Calculated properties

formula  space group  theory  remark  net magnetic moment [μB per atom]
alpha-Mg3N2  -  DFT-r2SCAN  -  0.00
Mg2GaSbO6  R3, No. 146  DFT-HSE06  -  0.00
CrTiO3(OH)  Pmc21  r2SCAN+U  -  0.00
Ho2PdTl2In6 intermetallic  P4/mmm, No. 123  DFT-r2SCAN  4f moments left out  0.00
barium niobium oxide Ba2NbO4  I4/mmm, No. 139  DFT-r2SCAN  -  0.00
bismuth tantalum oxide BiTaO4  Pnna, No. 52  r2SCAN+rVV10  -  0.00
magnesium tungsten nitride Mg2WN3  C2/c, No. 15  DFT-r2SCAN  -  0.00
Ti8C3N2  C2/m, No. 12  DFT-r2SCAN  -  0.00